Simulation summary

Within HSE06, AcVO₃ (space group I4/mcm) is found to have a calculated band gap Eg of 2.76 eV.
The (001) face of MgMo₂O₇ (space group P2₁/c) was studied in r2SCAN, where its surface energy γ equals 0.21 J m⁻².
The (112̄0) face of 10H-SiC (space group P3m1) was studied in band alignment (HSE06, as a correction to r2SCAN+rVV10), where its CBM energy above the H⁺/H₂ level at pH 7 (HSE06) equals 1.00 eV, its depth of the valence band edge below the water oxidation level at pH 7 with the HSE06 hybrid functional equals 1.03 eV and its HSE06 limiting driving force for water splitting at pH 7 on the most stable surface equals 1.00 eV.
Mn₂FeRh₃Sb₂ (space group P4̄m2) was studied in r2SCAN, where its bulk modulus equals 181 GPa.
NaNdGa₄Se₈ (space group Fddd) was studied in r2SCAN+rVV10, where its degree of elongation of the equilibrium particle shape equals 1.12, its flatness of the equilibrium crystal shape equals 1.19, its percentage area of the main crystallographic form in the equilibrium habit equals 48 %, its surface energy weighted by Wulff facet area fractions equals 0.55 J m⁻², its 5 nm particle formation energy equals -0.964 eV per atom and its equilibrium morphology sphericity equals 0.92.
Within r2SCAN, Nb2CoAl3 (space group P4332) is found to have a density of 6.12 g/cm3, an energy relative to competing phases of -37 meV/atom, an atomisation energy per atom of 5.22 eV per atom and an electronic density of states at the Fermi level N(EF) of 0.54 per eV per atom.
Within r2SCAN, ω-FeCu₂Al₇ is found to have a shear modulus G of 80 GPa and a Young's modulus of 197 GPa.
The (12-31) surface of Tl4AlBr3Cl4 (space group P63) was studied in r2SCAN+rVV10, where its surface energy γ equals 0.21 J m⁻².